Calculated properties

Crystal	Functional	Energy from the start [eV]
Si: the Si(001) surface with 2 B, 1 Si and 3 H added, structure b8f558	PBEsol	-6.65